Computed values

Formula, System, Method, Remark, Total in-plane IR intensity per cell (both components added) [km/mol]
α-cristobalite SiO2(101) surface with 4.9 single silanol groups per nm², "band of the O-H stretch of weakly hydrogen-bonded OH bonded to Si (the higher in wavenumber of 2 such; 3 modes per cell) at the reacting site before the step O-H* + Hf(OMe)4 → O-Hf(OMe)3* + MeOH, cell covering 1.6 square nanometres", PBEsol, "not checked against measurements; rough, from few k-points", 1200